Calculated properties

Formula  Symmetry  Case  Functional  Remark  Formation energy [eV]
Ga2Pt2Ca  P4/nmm  neutral gallium-on-calcium antisite defect, 30-atom supercell, elemental reference states  HSE06  doubtful: it includes the strain energy of another functional's geometry  2.34
Zn6S5Se  C222  neutral selenium interstitial, 24-atom supercell, elemental reference states  MACE-MPA-0 (machine-learned potential)  -  2.58